{"compound": "Na₂SnSe₃", "space_group": "P1̄", "method": "PBE", "remark": "doubtful: it includes the strain energy of another functional's geometry", "E_f [eV per atom]": -0.7}
{"compound": "NbSiAs", "space_group": "P4/nmm", "system": "(100) surface, 13.9 Å film", "method": "PBEsol", "specific surface energy [J/m^2]": 2.1}
{"compound": "BiSbI6", "space_group": "R3", "system": "sheet, 1 layer", "method": "PBE+D3(BJ)", "E_f [eV per atom]": -0.7}
{"compound": "CoCu₃", "space_group": "Pm3̄m", "method": "RPBE", "V/N [Å3/atom]": 12}